Calculated properties

With PBE+U, we obtain for Ga$_2$MnO$_5$ [Cmcm, orthorhombic] a formation energy of -2.04 eV per atom.